1. hydroxylated (0001) face of La₂O₃ in the hexagonal phase with an areal density of 10.0 OH per nm², band of the O-H stretch of weakly hydrogen-bonded OH bonded to Hf and two La (one mode per cell) at the reacting site after the step O-H* + O-HfCl3* → (O)2HfCl2* + HCl (earlier: HfCl4 binds at O-H and loses Cl as HCl), computational cell 1.2 nm² in area: rev-vdW-DF2 (remark: one of several forms of this termination; the product may have lower forms) mean bond length ⟨r⟩ of the stretching bonds 0.980 Å